DFT results

the aqueous cleavage of the Si-N bond of Si(NH2)2-NH in the ring Si(NH2)2NH(SiH2NH)2 (a cluster model of silicon nitride) by HF2⁻ (3 further explicit waters, etchant at 1 mol/L, associative path) was studied in LC-ωPBE-D3(BJ)/SMD//B3LYP-D4 (remark: this method missed its lab check), where its ΔG of the product complex vs. separated reactants (25 °C) equals -53.7 kJ/mol.

Within r2SCAN-D4/SMD//B3LYP-D4, aqueous Si–Si hydrolysis of the silicon model cluster Si(SiH₃)₂(OH)–SiH₃ (neat H₂O, associative path, 4 added explicit H₂O) (remark: this method missed its lab check) is found to have a ΔG of the product complex vs. separated reactants (25 °C) of -65.3 kJ/mol.

Within ωB97M-V/C-PCM//B3LYP-D4, aqueous-phase scission of the germanium–silicon bond in GeH(OH)₂-SiH₃ (a molecular model for SiGe) by the F⁻ ion (3 additional explicit water molecules, 1 M etchant, associative mechanism) (remark: this method missed its lab check) is found to have a ΔG of the product complex vs. separated reactants (25 °C) of -13.2 kJ/mol.

the aqueous cleavage of the Si-O bond of Si(OSiH3)2(OH)-OSiH3 (a cluster model of SiO2) by water (3 further explicit waters, in pure water, associative path) was studied in ωB97M-V/C-PCM//B3LYP-D4 (remark: this method missed its lab check), where its ΔG of the product complex vs. separated reactants (25 °C) equals 29.9 kJ/mol.

the aqueous cleavage of the In-O bond of In(OH)2(H2O)-OGa(OH)2(H2O) (a cluster model of an oxide of In, Ga, Zn or Sn, such as IGZO or ITO) by H2O2 (keeping its O-O bond) (pathway with the entering group first bound to the metal, at 1 M etchant with 3 more explicit waters) was studied in r2SCAN-D4/SMD//B3LYP-D4 (remark: this method missed its lab check; includes the metal's uptake of water; the metal may hold too few waters; forms with a further bridge, which can be much lower, were left out), where its ΔG of the product complex vs. separated reactants (25 °C) equals -29.3 kJ/mol.

the aqueous cleavage of the Ge-O bond of Ge(OH)3-OGe(OH)3 (a cluster model of GeO2) by acetic acid (3 further explicit waters, etchant at 1 mol/L, associative path) was studied in ωB97M-V/C-PCM//B3LYP-D4 (remark: this method missed its lab check), where its ΔG of the product complex vs. separated reactants (25 °C) equals 32.2 kJ/mol.

Within PBE0-D3(BJ)/SMD//B3LYP-D4, the aqueous cleavage of the Si-Si bond of SiH2(OH)-SiH(SiH3)2 (a cluster model of silicon) by HF2⁻ (3 further explicit waters, etchant at 1 mol/L, associative path) (remark: this method missed its lab check) is found to have a ΔG of the product complex vs. separated reactants (25 °C) of -71.6 kJ/mol.

the aqueous cleavage of the Si-O bond of Si(OPO(OH)2)(OSiH3)2-OSiH3 (a cluster model of SiO2) by HF2⁻ (3 additional explicit water molecules, 1 M etchant, associative mechanism) was studied in PBE0-D3(BJ)/SMD//B3LYP-D4 (remark: this method missed its lab check), where its ΔG of the product complex vs. separated reactants (25 °C) equals -15.6 kJ/mol.

the aqueous oxidation of the Si-Si bond of SiH2(OH)-SiH3 (a cluster model of silicon) by H2O2 (3 further explicit waters, etchant at 1 mol/L, multistep oxidation) was studied in LC-ωPBE-D3(BJ)/SMD//B3LYP-D4 (remark: this method missed its lab check), where its ΔG of the product complex vs. separated reactants (25 °C) equals -509.0 kJ/mol.

the Si-O bond-breaking step in the hydrolysis of Ga silicate by liquid water (cluster model Si(OH)₃-OGa(OH)₂(H₂O)) (neat H₂O, associative path, 3 added explicit H₂O) was studied in LC-ωPBE-D3(BJ)/SMD//B3LYP-D4 (remark: this method missed its lab check; includes the metal's uptake of water; the metal may hold too few waters; forms with a further bridge, which can be much lower, were left out), where its ΔG of the product complex vs. separated reactants (25 °C) equals 5.5 kJ/mol.

Within r2SCAN-D4/SMD//B3LYP-D4, Si nitride Si-N scission by H₃PO₄ (Si(NH₂)(OH)₂-NH₂ cluster, aqueous phase) (3 additional explicit water molecules, 1 M etchant, associative mechanism) (remark: this method missed its lab check) is found to have a ΔG of the product complex vs. separated reactants (25 °C) of -113.1 kJ/mol.

Within r2SCAN-D4/SMD//B3LYP-D4, the cleavage of the Ge–Ge bond in the Ge cluster model Ge(GeH₃)(OH)₂-GeH₃ by aqueous H₂F₃⁻ (3 additional explicit water molecules, 1 M etchant, associative mechanism) (remark: this method missed its lab check) is found to have a ΔG of the product complex vs. separated reactants (25 °C) of -3.7 kJ/mol.

Within r2SCAN-D4/SMD//B3LYP-D4, the aqueous cleavage of the Sn-O bond of Sn(OH)3-OGa(OH)2(H2O) (a cluster model of an oxide of In, Ga, Zn or Sn, such as IGZO or ITO) by oxalic acid (pathway with the entering group first bound to the metal, at 1 M etchant with 3 more explicit waters) (remark: this method missed its lab check; includes the metal's uptake of water; the metal may hold too few waters; forms with a further bridge, which can be much lower, were left out) is found to have a ΔG of the product complex vs. separated reactants (25 °C) of -114.3 kJ/mol.

Within ωB97M-V/SMD//B3LYP-D4, the aqueous Si-Si cleavage reaction between NH₃ and the Si(OH)₃-SiH₃ cluster model of silicon (3 additional explicit water molecules, 1 M etchant, associative mechanism) (remark: this method missed its lab check) is found to have a ΔG of the product complex vs. separated reactants (25 °C) of -68.7 kJ/mol.

Si–Si bond rupture in aqueous medium with HF₂⁻ as the etching species (silicon represented by the cluster SiH₂(OH)–Si(SiH₃)₃) (3 additional explicit water molecules, 1 M etchant, associative mechanism) was studied in r2SCAN-D4/SMD//B3LYP-D4 (remark: this method missed its lab check), where its ΔG of the product complex vs. separated reactants (25 °C) equals -85.8 kJ/mol.

Within LC-ωPBE-D3(BJ)/SMD//B3LYP-D4, aqueous-phase hydrolytic cleavage of the Si–F bond of Si(OH)F₂-F with H₃O⁺ as the acid (3 additional explicit water molecules, 1 M etchant, associative mechanism) (remark: this method missed its lab check; probably too high, as the hydronium must stay beside the bond) is found to have a ΔG of the product complex vs. separated reactants (25 °C) of 58.7 kJ/mol.

Within ωB97M-V/C-PCM//B3LYP-D4, the aqueous cleavage of the Y-O bond of Y(OH)F(H2O)-OY(OH)2(H2O) (a cluster model of Y2O3) by H3PO4 (3 further explicit waters, etchant at 1 mol/L, a path on which the metal first binds the new group) (remark: this method missed its lab check; includes the metal's uptake of water; the metal may hold too few waters; forms with a further bridge, which can be much lower, were left out) is found to have a ΔG of the product complex vs. separated reactants (25 °C) of -180.4 kJ/mol.

Within ωB97M-V/SMD//B3LYP-D4, water attack on B(OH)F–OSi(OH)₃ with B–O bond rupture in the aqueous phase (molecular model of borosilicate glass) (neat H₂O, associative path, 3 added explicit H₂O) (remark: this method missed its lab check) is found to have a ΔG of the product complex vs. separated reactants (25 °C) of 8.8 kJ/mol.

aqueous-phase Si–O bond scission in the SiO₂ cluster model SiF₃-OSiH₃ by HF in the presence of acetic acid (associative mechanism, 3 additional explicit waters, preformed etchant complex at 1 mol/L) was studied in r2SCAN-D4/SMD//B3LYP-D4 (remark: this method missed its lab check), where its ΔG of the product complex vs. separated reactants (25 °C) equals -0.7 kJ/mol.

the aqueous cleavage of the Hf-O bond of Hf(OH)3-OHf(OH)3 (a cluster model of HfO2) by F⁻ (1 further explicit water, etchant at 1 mol/L, a path on which the metal first binds the new group) was studied in ωB97M-V/SMD//B3LYP-D4 (remark: this method missed its lab check; includes the metal's uptake of water; the metal may hold too few waters; with so few waters the separated reactants lie too high, so the etchant seems too reactive; forms with a further bridge, which can be much lower, were left out), where its ΔG of the product complex vs. separated reactants (25 °C) equals -49.7 kJ/mol.

the splitting of the silicon–nitrogen bond of SiF₂-NH in the SiF₂NH(SiH₂NH)₂ ring, a molecular model of silicon nitride, on reaction with HF₂⁻ in water (3 additional explicit water molecules, 1 M etchant, associative mechanism) was studied in PBE0-D3(BJ)/SMD//B3LYP-D4 (remark: this method missed its lab check), where its ΔG of the product complex vs. separated reactants (25 °C) equals -57.3 kJ/mol.